Within GGA-PBEsol, NiLuYbBaO$_5$ (Imm2) (remark: 4f moments left out) is found to have a net magnetization of 0.1 Bohr magnetons per atom.
TiSnSrBaO$_6$ (F$\bar{4}$3m) was studied in GGA-PBEsol, where its arithmetic mean of the Voigt and Reuss shear moduli equals 101.4 GPa, its Young's modulus E in the Hill approximation equals 253.1 GPa, its largest normal-mode wavenumber at the simulation cell's Brillouin-zone center equals 785.0 cm⁻¹, its Hill-averaged Poisson ratio equals 0.248, its speed of sound (longitudinal, polycrystalline) equals 6.959 km/s and its speed of sound (shear waves, polycrystal) equals 4.026 km/s.
AuRu$_2$Y$_3$ (P4/mmm) was studied in r2SCAN meta-GGA, where its cell volume per atom equals 21 Å^3/atom.
Within HSE06 hybrid DFT, the (100) surface of FeCoPd2 (I4/mmm) (5.6 Å film) (remark: doubtful: the cells may be in different spin or electronic states, so their differences needn't come from the stated change) is found to have a DOS within ~0.2 eV of E$_F$ of 0.306 states/eV per atom and a spin polarization near E$_F$ of -17.71 %.
Within r2SCAN+SOC, a PtRhGe$_2$(010) slab (Pmn2$_1$) (11.1 Å thick film) is found to have a DOS within ~0.2 eV of E$_F$ of 0.509 states/eV per atom.
Within PET-OMAD-S+D3(BJ) (machine-learned potential), Ga2Te3Se2 (C2/m) is found to have a cell volume per atom of 26 Å^3/atom.
The (010) surface of Sr2AlGeP (P21/m) (8.5 Å film) was studied in DFT-LDA (remark: doubtful: it includes the strain energy of another functional's geometry), where its surface energy σ equals 0.8 J/m2.
Ga$_2$AlMn$_3$Sc$_6$C$_3$ (C2/m) was studied in GGA-PBEsol, where its cell volume per atom equals 15 Å^3/atom.